Formula, Symmetry, System, Functional, Result, expt.
open-framework Si (Si24), -, 2 GPa, HSE06@PBE, theoretical band gap 1.01 eV, "Si (Si24, Cmcm) at ambient pressure: band gap 1.35 eV (quasi-direct)"
HfTiI₈, P2, "ε_[010] = +1%, uniaxial", PBE+D3(BJ), E_strained − E_unstrained 0.153 meV per atom; applied uniaxial stress (σ > 0 for tension) 0.166 GPa, -
Hf₂Zr₂C₃N, R3̄m, (0001) plane strained biaxially by -2.4%, PBEsol, density of electronic states g(E) within roughly 0.2 eV on either side of the Fermi level 0.166 states/eV per atom; E_strained − E_unstrained 25.65 meV per atom; mean in-plane stress (negative in compression) -14.26 GPa, -
Ag8SbAs3, Amm2, -, PBE, density 8.461 g/cm^3; average nearest-neighbor distance ⟨dNN⟩ 2.743 angstrom; lattice constant a 4.182 angstrom; b-axis length 8.396 angstrom; c 13.52 angstrom; mean radius of the first coordination shell around the silver site 2.936 angstrom, -